Task: estimate the DFT (r2SCAN) result for barium iron tungsten oxide (Ba2FeWO8) (I-4).
Answer: density ρ 5.45 g/cm3, energy relative to the most stable decomposition products 28 meV per atom and cohesive energy of the solid 5.64 eV atom⁻¹